First-principles data

the reaction RhCp(CO)2(g) + 19/4 H2O2(g) → Rh(s) + 3/4 CpH(g) + 13/4 CO2(g) + 5 H2O(g) / RPBE//rev-vdW-DF2 (remark: this method missed its lab check, putting depositions too far uphill) / ΔE_rxn (electronic) -15.74 eV / reaction free energy ΔG(T = 200 °C, pi = 1 bar for each gas) -17.72 eV / reaction free energy ΔG(T = 300 °C, pi = 1 bar for each gas) -18.12 eV / reaction free energy ΔG(T = 400 °C, pi = 1 bar for each gas) -18.50 eV
the reaction 1/2 [Ta(CH3O)5]2(g) + 8 AlH3(N(CH3)3)(g) → Al3Ta(s) + 5 AlH2(CH3O)(g) + 8 N(CH3)3(g) + 7 H2(g) / optB88-vdW//rev-vdW-DF2 (remark: this method missed its lab check, putting depositions too far uphill) / ΔE_rxn (electronic) 4.89 eV / reaction free energy ΔG(T = 200 °C, pi = 1 bar for each gas) -3.43 eV / reaction free energy ΔG(T = 300 °C, pi = 1 bar for each gas) -5.01 eV / reaction free energy ΔG(T = 400 °C, pi = 1 bar for each gas) -6.59 eV